First-principles data

Task: estimate the PBEsol on r²SCAN geometries result for a recoil event initiated on the aluminum sublattice of Al$_2$O$_3$ (corundum structure, bonded to 6 O, 190-atom cell at 0 K, kicked about 3° off the line of one of its bonds, towards that neighbour, 3° from pointing at a bonded neighbour, 115° from the c axis, on a line that passes 0.1 Å from the O atom 1.9 Å ahead, one trajectory after a recoil of 39.1 eV) (remark: not checked against measurements).
Answer: max. PE over trajectory frames (perfect lattice taken as zero) 26.31 eV

Task: estimate the r²SCAN molecular dynamics result for a recoiling Mg atom in MgO (Fm-3m) (bonded to 6 O, 184-atom cell at 0 K, kicked about 3° off [111], 52° from pointing at a bonded neighbour, on a line that passes 0.2 Å from the O atom 3.6 Å ahead, one trajectory after a recoil of 67.5 eV).
Answer: ΔE$_{pot}$ at 34.33 fs (relative to the pristine crystal) 35.30 eV, ΔE$_{pot}$ at 50.86 fs (relative to the pristine crystal) 45.35 eV, ΔE$_{pot}$ at 77.13 fs (relative to the pristine crystal) 41.54 eV, ΔE$_{pot}$ at 114.33 fs (relative to the pristine crystal) 27.47 eV, ΔE$_{pot}$ at 171.17 fs (relative to the pristine crystal) 26.89 eV and ΔE$_{pot}$ at 256.66 fs (relative to the pristine crystal) 23.51 eV

Q: What does r²SCAN molecular dynamics give for a recoil event initiated on the nitrogen sublattice of Si$_3$N$_4$ (β-Si3N4 structure, off the threefold axes, bonded to 3 Si, 182-atom cell at 0 K, kicked along [0.21 -0.78 0.57 1], 27° from pointing at a bonded neighbour, on a line that passes 0.8 Å from the Si atom 1.5 Å ahead, one trajectory after a recoil of 24.8 eV)?
A: The ΔE$_{pot}$ at 2.49 fs (relative to the pristine crystal) is 4.88 eV, the ΔE$_{pot}$ at 3.91 fs (relative to the pristine crystal) is 11.14 eV, the ΔE$_{pot}$ at 5.73 fs (relative to the pristine crystal) is 12.30 eV, the ΔE$_{pot}$ at 7.79 fs (relative to the pristine crystal) is 7.87 eV, the ΔE$_{pot}$ at 11.76 fs (relative to the pristine crystal) is 9.61 eV and the ΔE$_{pot}$ at 17.49 fs (relative to the pristine crystal) is 12.73 eV.

Task: estimate the RPBE on r²SCAN geometries result for a recoil event initiated on the aluminum sublattice of AlN (P6$_3$mc) (wurtzite structure, bonded to 4 N, 192-atom cell at 0 K, kicked along [0.78 0.11 -0.89 -1], 52° from pointing at a bonded neighbour, on a line that passes 1.0 Å from the Al atom 4.2 Å ahead, one trajectory after a recoil of 42.8 eV) (remark: not checked against measurements).
Answer: max. PE over trajectory frames (perfect lattice taken as zero) 31.24 eV